First-principles data

Q: What does vdW-DF2 give for a sheet of B2CTe (P3m1) (1 layer) (remark: doubtful: differences from other cells or methods may come from unequal k-meshes, smearings or other settings)?
A: The density of states within about 0.2 eV of the Fermi level is 0.245 states/eV per atom.

Q: What does LDA (VWN) give for Bi3Se4 (R-3m)?
A: The density of states within about 0.2 eV of the Fermi level is 0.388 states/eV per atom.

Task: estimate the DFT-PBEsol result for a (0 0 1) slab of tetragonal WSi2 (3.9 Å film).
Answer: density of states within about 0.2 eV of the Fermi level 1.128 states/eV per atom

Task: estimate the DFT-r2SCAN result for a (0 1 0) slab of W2C (Pbcn) (6.0 Å film).
Answer: density of states within about 0.2 eV of the Fermi level 0.618 states/eV per atom

Task: estimate the rev-vdW-DF2 result for a two-dimensional structure of monoclinic MoTe2 (1 layer).
Answer: density of states within about 0.2 eV of the Fermi level 0.261 states/eV per atom

Task: estimate the rev-vdW-DF2 result for a (0 0 1) slab of FeB-type TiSi (Pnma) (9.9 Å film).
Answer: density of states within about 0.2 eV of the Fermi level 0.862 states/eV per atom

Task: estimate the DFT-PBE result for a (11-20) slab of VNbN2 (P3m1) (7.8 Å film).
Answer: density of states within about 0.2 eV of the Fermi level 0.555 states/eV per atom

Q: What does DFT-r2SCAN give for a (001)-oriented film of ordered Hf0.5Zr0.5Si (about 12 Å thick (on the ordered crystal's own axes), with Sc for the outermost Zr)?
A: The density of states within about 0.2 eV of the Fermi level is 0.542 states/eV per atom.

Q: What does RPBE give for a (1 1 1) slab of NbCd3 (Pm-3m) (12.2 Å film)?
A: The density of states within about 0.2 eV of the Fermi level is 1.060 states/eV per atom.

Q: What does DFT-PBE give for a (0 0 1) slab of AuAg3 (C2/m) (4.9 Å film)?
A: The density of states within about 0.2 eV of the Fermi level is 0.315 states/eV per atom.

Q: What does DFT (LDA) give for the (111) surface of Mo (Im-3m) (4.5 Å film) (remark: doubtful)?
A: The density of states within about 0.2 eV of the Fermi level is 0.669 states/eV per atom.

Q: What does rev-vdW-DF2 give for NbWS4 (Cm)?
A: The density of states within about 0.2 eV of the Fermi level is 0.466 states/eV per atom.

Task: estimate the DFT-PBEsol result for TiMoN (P3m1).
Answer: density of states within about 0.2 eV of the Fermi level 0.399 states/eV per atom, mean Fermi velocity 4.989 10⁵ m/s, shear modulus (Hill average) 132.3 GPa, Young's modulus (Hill average) 336.6 GPa, elastic constant C11 462.5 GPa and elastic constant C12 108.1 GPa

Q: What does DFT-PBEsol give for a (100)-oriented film of SnSb (about 15 Å thick) (remark: doubtful)?
A: The density of states within about 0.2 eV of the Fermi level is 0.436 states/eV per atom.

Q: What does DFT-PBE give for the (001) surface of CuAuSn (I4/mmm) (6.5 Å film)?
A: The density of states within about 0.2 eV of the Fermi level is 0.323 states/eV per atom.

Q: What does PBE+D3(BJ) give for a two-dimensional structure of NbMoSe4 (Cm) (3 layers)?
A: The density of states within about 0.2 eV of the Fermi level is 0.600 states/eV per atom.

Task: estimate the DFT-PBE result for the (001) surface of MnP-type PdGe (Pnma) (12.4 Å film).
Answer: density of states within about 0.2 eV of the Fermi level 0.399 states/eV per atom

Q: What does DFT-r2SCAN give for hcp Sc (P63/mmc)?
A: The density of states within about 0.2 eV of the Fermi level is 1.931 states/eV per atom and the mean Fermi velocity is 2.366 10⁵ m/s.

Task: estimate the DFT-PBEsol result for a (1 0 0) slab of CaGa (Cmcm) (7.9 Å film).
Answer: density of states within about 0.2 eV of the Fermi level 0.587 states/eV per atom

Q: What does DFT (LDA) give for MnFe2CoNi2 (P2/m)?
A: The density of states within about 0.2 eV of the Fermi level is 0.932 states/eV per atom, the spin polarisation near the Fermi level is -40.27 % and the largest spin moment on one atom is 3.030 μB.

Q: What does DFT-PBEsol give for the (100) surface of WMo3N2 (Imm2) (6.3 Å film) (remark: doubtful)?
A: The density of states within about 0.2 eV of the Fermi level is 0.696 states/eV per atom.

Task: estimate the DFT-r2SCAN result for the (111) surface of YB6 (Pm-3m) (11.7 Å film).
Answer: density of states within about 0.2 eV of the Fermi level 0.112 states/eV per atom

Task: estimate the DFT-PBE result for HfCuGe (I4/mmm).
Answer: density of states within about 0.2 eV of the Fermi level 0.273 states/eV per atom

Q: What does DFT (LDA) give for Ti2CrN3 (P-3m1)?
A: The density of states within about 0.2 eV of the Fermi level is 0.508 states/eV per atom, the spin polarisation near the Fermi level is 18.27 % and the largest spin moment on one atom is 1.871 μB.